compound & space group & functional & result \\
\hline
CaPtZn2 & Pnma & r2SCAN meta-GGA & density 7.99 g/cm³; energy above competing phases 2 meV/atom; cohesive energy 3.36 eV/atom; states at Fermi level 0.44 per eV per atom \\
FeCo4Ni8 & I4/m & r2SCAN meta-GGA & density 9.10 g/cm³; energy above competing phases 23 meV/atom; cohesive energy 4.71 eV/atom; states at Fermi level 0.67 per eV per atom \\
half-Heusler ScAuSn & - & r2SCAN meta-GGA & density 8.55 g/cm³; cohesive energy 4.00 eV/atom \\
NiPd3Si4 & P21/m & r2SCAN meta-GGA & density 7.22 g/cm³; energy above competing phases 36 meV/atom; cohesive energy 4.93 eV/atom; states at Fermi level 0.27 per eV per atom \\
Cs3NbCl8 & P63mc & r2SCAN+rVV10 & density 3.32 g/cm³; energy above competing phases 46 meV/atom; cohesive energy 3.61 eV/atom \\
Cu2ZnSiTeSe3 & P1 & r2SCAN+rVV10 & density 5.49 g/cm³; energy above competing phases 24 meV/atom; cohesive energy 3.57 eV/atom \\
Tl2Pd3S4 & Fmmm & r2SCAN+rVV10 & density 7.25 g/cm³; energy above competing phases 21 meV/atom; cohesive energy 3.81 eV/atom \\
ZnAl2GeN4 & I-42m & r2SCAN meta-GGA & density 4.73 g/cm³; energy above competing phases 9 meV/atom; cohesive energy 4.93 eV/atom \\
scheelite-type EuMoO4 & - & r2SCAN+U+rVV10 & density 6.42 g/cm³; energy above competing phases -52 meV/atom; states at Fermi level 0.58 per eV per atom \\
CaIrSn & Pnma & r2SCAN meta-GGA & density 8.94 g/cm³; energy above competing phases 1 meV/atom; cohesive energy 4.80 eV/atom; states at Fermi level 0.52 per eV per atom \\
TlYW2O8 & C2/c & r2SCAN meta-GGA & density 8.19 g/cm³; energy above competing phases -38 meV/atom; cohesive energy 6.33 eV/atom \\
ScSb24As7S48 & Cm & r2SCAN+D4 & density 4.31 g/cm³; energy above competing phases 21 meV/atom \\